{"formula": "orthorhombic intermetallic NiCu", "sg": "Pmmn, No. 59", "xc": "LDA", "net magnetic moment μ [μ_B/atom]": 0.08}
{"formula": "VPSe", "sg": "Immm", "xc": "HSE06", "net magnetic moment μ [μ_B/atom]": 0.30}
{"formula": "L12 VPt3", "case": "+2% [111] uniaxial strain", "xc": "LAK", "remark": "doubtful", "net magnetic moment μ [μ_B/atom]": 0.37, "experiment": "unstrained VPt3 (Cu3Au type, Pm-3m): saturation moment per atom = 0.0253 μB (atomically ordered)"}
{"formula": "Co3CuAl2", "sg": "P4mm", "case": "+1.5% biaxial strain in the (001) plane", "xc": "OFR2", "net magnetic moment μ [μ_B/atom]": 0.45}
{"formula": "tetragonal intermetallic Sc2CoAg", "sg": "P4/mmm, No. 123", "xc": "LDA", "remark": "doubtful", "net magnetic moment μ [μ_B/atom]": 0.06}
{"formula": "tetragonal CoGa2Se4 (cobalt gallium selenide)", "sg": "I-42m, No. 121", "case": "(001)-plane biaxial strain: +0.75%", "xc": "PBEsol", "net magnetic moment μ [μ_B/atom]": 0.00}
{"formula": "cubic intermetallic Fe7Ni", "sg": "Im-3m, No. 229", "xc": "r2SCAN", "net magnetic moment μ [μ_B/atom]": 2.45}
{"formula": "CrAg3S4", "sg": "P-43m", "xc": "TASK", "net magnetic moment μ [μ_B/atom]": 0.13}
{"formula": "CoCuAl", "sg": "P4/nmm", "xc": "LDA (VWN)", "net magnetic moment μ [μ_B/atom]": 0.41}
{"formula": "LaTi2Ga2", "sg": "I4/mmm", "case": "on the lattice of LaSc2Ga2", "xc": "r2SCAN", "net magnetic moment μ [μ_B/atom]": 0.50}
{"formula": "FeCo4Ni", "sg": "P3m1", "xc": "PBEsol", "net magnetic moment μ [μ_B/atom]": 1.53}
{"formula": "cubic Mg3NiO4 (magnesium nickel oxide)", "sg": "Pm-3m, No. 221", "case": "-3% [110] uniaxial strain", "xc": "DD-RSH-CAM", "net magnetic moment μ [μ_B/atom]": 0.00}
{"formula": "trigonal BaRhSiO6", "sg": "P312, No. 149", "xc": "HSE12s", "net magnetic moment μ [μ_B/atom]": 0.33}
{"formula": "LaGd2Pb9", "sg": "P-3m1", "xc": "r2SCAN", "net magnetic moment μ [μ_B/atom]": 1.19}
{"formula": "tetragonal intermetallic Mn2Co4In3Ga3", "sg": "I4/mmm, No. 139", "xc": "r2SCAN", "net magnetic moment μ [μ_B/atom]": 0.85}
{"formula": "tetragonal VZrTaO6 (vanadium zirconium tantalum oxide)", "sg": "P42nm, No. 102", "case": "with the lattice vectors of VRuTaO6", "xc": "r2SCAN", "net magnetic moment μ [μ_B/atom]": 0.22}